Computed values

Compound	Symmetry	System	Method	Remark	Result
gaseous InCp3	-	name: tris(cyclopentadienyl)indium	binary-encounter-Bethe (BEB) theory on Hartree-Fock orbitals with an ωB97M-V threshold	not checked against measurements	electron-impact ionization rate constant (Maxwellian EEDF, Te = 2 eV) 2e-15 m³/s; electron-impact ionization rate constant (Maxwellian EEDF, Te = 3 eV) 1.2e-14 m³/s; electron-impact ionization rate constant (Maxwellian EEDF, Te = 5 eV) 6.1e-14 m³/s; electron-impact ionization rate constant (Maxwellian EEDF, Te = 10 eV) 2.7e-13 m³/s
one B atom on free-standing monolayer h-BN with a 21.8° tilt boundary of pentagons and heptagons, with B-B bonds	-	the relaxed defect's two sides differ, and one is called the upper, at the transition state for passing through	RPBE-D3(0) on r2SCAN+rVV10 geometries	bonds of the sheet break open; the top is no saddle, but the path's highest minimum; changing places with one of the sheet's atoms may be far easier	total spin magnetic moment 1 μ_B
gas-phase ion-pair dissociation e⁻ + MoFCl5 → MoFCl4⁺ + Cl⁻ + e⁻	-	-	CCSD(T)//ωB97X-D3(BJ)	not checked against measurements; some of this molecule's thresholds have a large triples correction	0 K thermochemical threshold energy 7.08 eV
bare Al(100) slab	-	one impact of a neutral 25 eV Ar atom, arriving at 90° to the surface plane, directed at a point 0.1 Å from the highest aluminum atom, line of approach 0.10 Å from top Al and 1.90 Å from Al 2.1 Å down from the top, target at 0 K	r2SCAN molecular dynamics	one trajectory, not a mean	kinetic energy of the remaining atoms at the end of the simulation (346 fs) 2.97 eV; potential-energy increase ΔEp in the final frame, at 346 fs 4.59 eV; heat carried away to the surrounding material via damping during the entire 346 fs simulation 15.85 eV
O vacancy near the a-Al2O3/monolayer-MoS2 interface	-	layer: amorphous Al2O3, distance from interface 2: 6.3 Å, bonded atoms: 3 Al	HSE06+D3(BJ)	one site in one model; one charge is only metastable; includes a wider rearrangement of the stack; not converged with the cell's size; a lower structure may be missing; this method missed its lab check	(+2/0) charge transition level above the VBM of monolayer MoS2 3.33 eV; (+2/0) charge transition level relative to the monolayer MoS2 CBM, measured downward -1.21 eV; (+2/0) charge transition level above the VBM of amorphous Al2O3 4.17 eV; EC − Et (+2/0, a-Al2O3) 1.26 eV
N vacancy near the Si3N4-on-Si(001) interface after O addition to the defect	-	distance from interface 1 into the amorphous Si3N4: 0.3 Å	DFT (r2SCAN)	one site in one model; shallow levels aren't counted; the defect moves or rebonds away from this site; includes a wider rearrangement of the stack; its depth differs with its charge	stable charge state throughout the Si band gap 1 e
β-Ga2O3	-	pair made of a substitutional In impurity at the Ga site and a substitutional Fe impurity at the Ga site, charge state 0, total spin 5/2, Ga sites with CN = 6 (avg. Ga–O 2.00 Å) and CN = 6 (avg. 2.00 Å), point group ≈ C1	hybrid DFT (HSE06)	-	sum of Fe atomic spin populations 4.31 electrons; sum of Ga atomic spin populations 0.04 electrons; sum of In atomic spin populations 0.00 electrons; sum of O atomic spin populations 0.66 electrons
H2F3⁻-mediated Si–N bond breaking in the Si(NH2)2(OH)-N(SiH3)2 cluster model of silicon nitride in water	-	with 3 extra explicit water molecules and 1 M etchant, via an associative route	PBE0-D3(BJ)/SMD//B3LYP-D4	this method missed its lab check	G(INT4, adduct) − G(separated reactants) at 25 °C 2.0 kJ/mol; Gibbs free energy at 25 °C of adduct intermediate Int5 referenced to the infinitely separated reactants -8.6 kJ/mol; TS6 Gibbs energy vs. free reactants (Si-N bond rupture, 25 °C) 3.0 kJ/mol; product-complex free energy at 25 °C, referenced to the free reactants -85.7 kJ/mol
rutile (TiO2)	-	substitutional Ni impurity at the Ti site, charge -1, spin 1/2, about C2h symmetry, nucleus: Ni with 6 O at 1.91 to 2.05 Å, part of the defect and with the most spin	r2SCAN on HSE06 geometries	transition-metal guests' couplings missed their lab check; much of the isotropic part may be the PAW potential's error; the orbital term is left out, and may be large	Fermi contact term for ⁶¹Ni 41.1 MHz
AlN(0001) with 2.0 × 10¹⁴ HF/cm² adsorbed on an initial termination of 75% Al–NH2 and 25% Al–NH3	-	1.00 nm^2 surface supercell	HSE06//r2SCAN+rVV10	the polar slab has an unscreened field	shift of the vacuum level from the unmodified surface, relative to the potential deep in the slab 0.03 eV
(111) surface of CaF2	-	reaction Ca* + 2 F* + 2 HCOOH(g) → Ca vacancy + Ca(HCOO)2(g) + 2 HF(g) at a top Ca atom (originally bonded to 7 F), 1.52 nm^2 surface supercell	r2SCAN+rVV10	this method missed its lab check on which materials etch	overall reaction energy, normalized per atom removed 5.71 eV
interstitial H in non-crystalline In-Ga oxide of metal ratio In:Ga = 1:5	-	180-atom cell, configuration 3	HSE06 (relaxed in HSE06) + transition-state theory with r2SCAN prefactors	a learned potential made the glass; the activation energy is too high, to judge by measurements	Arrhenius pre-exponential of the diffusivity as log10(D0 in cm²/s), q = +1, T = 100–400 °C -0.8
a-InGaO (In:Ga = 1:2)	-	Ga atom (bonded to 4 O; 3.26 Å from the defect) at an O vacancy with two H 3.5 and 4.1 Å away (charge 0; as two H on metals; the missing O was bonded to 1 In and 2 Ga; the metals nearest to the vacant site are Ga at 2.0 Å, In at 2.0 Å, Ga at 2.3 Å, In at 3.0 Å and In at 3.5 Å)	HSE06 on r2SCAN geometries	such values missed their lab check; a learned potential made the glass	gallium-71 quadrupolar coupling C_Q -11.6 MHz
Zn2SnO4 (P4122) with W replacing 25% of the Sn atoms, i.e. 3.1×10²¹ W atoms per cm³	-	neutral dopants on a regular lattice, r2SCAN cell of the dopant-free crystal, SOC off	DFT (r2SCAN)	the same calculation in HSE06 missed its lab check; dopant states pin the Fermi level, so the carrier count is an estimate	optical band gap widening of the undoped host with the same number of electrons in the rigid-band model 0.475 eV; optical effective mass of the undoped host in the rigid-band approximation at the same electron concentration 0.316 mₑ; unscreened plasma frequency ħω_p (rigid-band model of the undoped host, same electron density) 0.971 eV
α-cristobalite SiO2(101) surface with 4.9 single silanol groups/nm²	-	reaction O-H* + SiMe3(NHSiMe3) + MeNH2 → O-SiMe3* + SiMe3(NH2) + MeNH2 (first ligand exchange), slab area 1.63 nm² per cell	rev-vdW-DF2//r2SCAN+rVV10	not checked against measurements	energy of co-adsorbing both molecules before reaction, negative if bound -1.71 eV; final-state energy with the by-product desorbed, referenced to the isolated reactants -0.66 eV; net energy change from isolated reactants to isolated products at the most favorable site examined -0.78 eV
pristine In0.5Ga0.5As (110) facet	-	surface Ga atom (bonded to 3 As, and to Cl of the adsorbate; 0.4 Å below the adsorbate-free surface's top heavy atom) beside reacted Si2Cl6 (split into Cl5Si2 (on As) and Cl (on Ga)), coverage = 0.69/nm2	PBEsol ΔSCF on r2SCAN+rVV10 geometries	its lab check passed, but had no case like this; the alloy is an ordered stand-in; other products may be lower	Ga 2p3/2 chemical shift referenced to the substrate's own Ga 2p3/2 line 0.10 eV
bare (0001)-oriented β-Si3N4 surface	-	surface Si atom (bonded to 4 N; 0.3 Å below the adsorbate-free surface's top heavy atom) beside reacted MoF6 (split into F3Mo (on N) and 3 × F (on Si)), coverage = 0.67/nm2	r2SCAN on r2SCAN+rVV10 geometries	the surface is metastable, as it has a lower form; other products may be lower	ground-state Bader charge of Si 3.06 e; q_Bader(Si) with the core hole (hole charge included) 3.00 e
crystalline Si(001) with a nitrided SiO2 overlayer	-	O atom (bonded to 1 P at 1.63 Å and 1 Si at 1.64 Å with an angle of 135°; bonded to the added P; 5.6 Å into the amorphous SiO2 from the other interface) at a Si dangling bond (backed by three O) with P in place of the Si (charge 0; 5.9 Å into the amorphous SiO2 from the interface) in a stack	PBEsol ΔSCF on HSE06 geometries	atoms' shifts narrowly missed their lab check; one small model of the interface	core-level shift (CLS) of O 1s from its mean binding energy inside the pristine (defect-free) amorphous SiO2 0.07 eV; initial-state O 1s CLS vs. the mean line of the defect-free a-SiO2 interior 0.41 eV; O 1s CLS, screening part (ref. mean line inside defect-free a-SiO2) -0.34 eV
surface reaction AlHCl2* → AlHCl* + Cl* on aluminum-terminated D023-ZrAl3(110)	-	-	harmonic transition-state theory on optB88-vdW//rev-vdW-DF2	the same calculation in rev-vdW-DF2 missed its lab check on barriers	log10(kf/s⁻¹) at 200 °C 9.8; log10(kf/s⁻¹) at 300 °C 10.4; log10(kf/s⁻¹) at 400 °C 10.7; base-10 logarithm of the per-site reverse rate constant in s⁻¹ at 300 °C and unit coverages 11.2; log10 of the reactive sticking coefficient at 300 °C 0.0
heavily As-doped γ-InSe (R3m), [As] = 5.3×10²⁰ cm⁻³ (3.12% of Se sites)	-	bulk van der Waals crystal, ordered neutral dopants on the site next to 3 In in the layer's lower half along z, lattice fixed at undoped-host r2SCAN+rVV10 values, 3m site, without spin-orbit coupling	HSE06 on r2SCAN+rVV10 geometries	this method missed its lab check; another form is close in energy, and other methods may prefer it	calculated band gap change of the undoped host at the same hole concentration in a jellium background -0.032 eV; increase in the optical gap ΔEg,opt (undoped host, equal hole density in jellium) 0.604 eV; m*_opt (undoped host + jellium, same hole concentration) 0.517 mₑ; unscreened plasma energy of the undoped host at the same hole concentration with a jellium background 1.19 eV
gaseous SeI4	-	name: selenium tetraiodide	binary-encounter-Bethe (BEB) theory on G0W0 levels//ωB97X-D3(BJ)	not checked against measurements	electron-impact TICS at 70 eV 27.0 Å²; electron-impact TICS at 100 eV 24.4 Å²; electron-impact TICS at 200 eV 17.4 Å²; electron-impact TICS at 500 eV 9.39 Å²; electron-impact TICS at 1000 eV 5.50 Å²
In atom inserted into amorphous WO3	-	charge state +3, ground-state site in each structural model, averaged over models	DFT (r2SCAN)	this method missed its lab check; a learned potential made the glass	separation of the indium atom from its closest neighbor 2.06 angstrom
m-HfO2(001)/a-SiO2 heterostructure	-	O atom (bonded to 1 Si at 1.62 Å and 1 Hf at 1.97 Å with an angle of 105°; 3.2 Å from the defect's centre; 0.4 Å into the amorphous SiO2 from the interface) at an O vacancy with 2 Al in place of 2 Hf beside it (charge -2; 1.3 Å into the monoclinic HfO2 from the interface) in a stack	PBEsol ΔSCF on HSE06 geometries	atoms' shifts narrowly missed their lab check; one small model of the interface; includes a wider rearrangement of the stack	O 1s chemical shift relative to the same atom in the absence of the defect -1.71 eV; O 1s core-level shift in the initial-state approximation, with respect to the same atom in the absence of the defect -1.59 eV; final-state relaxation contribution to the O 1s BE shift vs. the same atom with no defect -0.12 eV
substitutional Mn on Ni sites at the NiAl(110)/TaN(0001) interface (WC-type TaN, Ta-terminated)	-	ground-state solute site, one solute per 1.51 nm² of interface, lattice-matched at 13:20 surface cells with a 16.1° twist, TaN strained by 1.5% and -0.6%	DFT (r2SCAN)	an idealized interface, with no sites tried inside the TaN	closest Mn-Al separation at the solute atom 2.50 angstrom; closest Mn-Ta separation at the solute atom 2.66 angstrom; closest Mn-Ni separation at the solute atom 2.79 angstrom; Hirshfeld magnetic moment of the Mn solute 2.95 μ_B; Voronoi cell volume of the Mn solute 13.9 Å3
a-GaZnO (Ga:Zn = 1:2)	-	O atom (neighbours Ga at 1.82 Å (which has 4 O), Zn at 1.95 Å (4 O), Zn at 1.96 Å (4 O)), sample 5, generated by quenching, no defect introduced, smeared by 1 eV, energy axis anchored to the peak position measured for ZnO	r2SCAN with half a core hole	such values missed their lab check; a learned potential made the glass	O K-edge absorption onset at a cross section of 0.25 Mb 532.28 eV; centroid energy of the O K-edge absorption spectrum between 528 and 548 eV 538.86 eV; O K-edge XAS peak position (1st of 2 peaks) 535.9 eV; energy of the 2nd of 2 peaks in the O K-edge XANES 542.5 eV
W(110)(2×1)-O at half-monolayer coverage, threefold-hollow sites	-	recoil ejection of W from the surface, θ = 0° kick along the outward normal to W, 11.22 eV, anchored by 10 W-W and 1 W-O bonds, 1.20 Å below the highest atom, 1.13 nm² cell, 0 K, single trajectory	r2SCAN molecular dynamics	-	normal component of the W kinetic energy after 16.01 fs 9.63 eV; normal component of the W kinetic energy after 33.68 fs 7.60 eV; normal component of the W kinetic energy after 51.68 fs 6.13 eV; normal component of the W kinetic energy after 72.68 fs 4.64 eV; normal component of the W kinetic energy after 96.68 fs 3.63 eV; normal component of the W kinetic energy after 123.68 fs 2.36 eV
rutile SnO2	P42/mnm	Ta on Sn's site next to Zn on Sn's site, in its lowest form at each charge	hybrid DFT (HSE06)	not checked against measurements	relaxation volume in charge state 0 0.3 Å3
a-GaZnO (Ga:Zn = 2:1)	-	Ga atom (with a share of the trapped electrons; neighbours O at 1.91, 1.92 and 1.94 Å; nearest metal Ga at 2.67 Å; 1.65 Å from the defect) at an O vacancy (charge 0; the missing O was bonded to 2 Ga and 1 Zn; nearest metals Ga at 1.4 Å, Ga at 1.7 Å, Zn at 2.1 Å, Ga at 3.5 Å and Ga at 3.8 Å)	LAK on r2SCAN geometries	such values missed their lab check; a learned potential made the glass	gallium-71 quadrupolar coupling C_Q -18.3 MHz; η (EFG) 0.58
Ir(Me-amd)(CO)2* -> Ir(CH3NC(CH3)NCH2)(CO)2* + H* on Ir(111) with 6.2×10¹⁴ CH3 cm⁻² preadsorbed	-	1.61 nm² cell, Me-amd: N,N'-dimethylacetamidinate	rev-vdW-DF2	this method missed its lab check on clean surfaces' barriers	activation energy (Ea) relative to the adsorbed reactant state 0.85 eV; apparent activation energy relative to the gas-phase reactant -0.94 eV; transition-state energy relative to that on the clean surface, both referenced to the gas phase 1.98 eV
a-InGaO (In:Ga = 1:1)	-	O atom (of a hydroxyl; neighbours Ga at 2.01 Å (which has 5 O), In at 2.13 Å (5 O), In at 2.44 Å (6 O); H at 0.982 Å; 0.98 Å from the defect) at interstitial H (charge -1; as a hydroxyl; nearest metals Ga at 2.3 Å, Ga at 2.5 Å, In at 2.6 Å, Ga at 2.6 Å and In at 2.9 Å)	HSE06 on r2SCAN geometries	such values missed their lab check; a learned potential made the glass; metals trap two of the electrons, and in HSE06 such forms are almost never as stable as charge +1; includes a lasting rearrangement of the glass	electric quadrupole coupling constant C_Q of the O-17 nucleus -5.67 MHz; η (EFG) 0.58
shorted capacitor of polar (Pca21) Hf0.5Zr0.5O2 (001) on Ti-ended TiN(111) and under Ta-ended TaN(111)	-	8 cation planes thick, ordered alloy, rock-salt TiN and rock-salt TaN strained to fit the film, abrupt single-domain model, polarization counted from cubic fluorite, at the top electrode	TASK on r2SCAN+rVV10 geometries	the same calculation in r2SCAN+rVV10 missed its lab check; an electrode reconstructed; includes any change in the interface's bonding	change in electron barrier height on polarisation reversal (pointing away from the electrode minus towards it) -0.89 eV
GaAs	-	substitutional vanadium impurity at the Ga site, charge -1, spin 3/2, about C3v symmetry, nucleus: As with 3 Ga at 2.42 Å and 1 V at 2.50 Å, 2.5 Å from the atom with the most spin	PBEsol on HSE06 geometries	-	CQ(⁷⁵As) -103 MHz; Voronoi spin population of the atom -0.002 electrons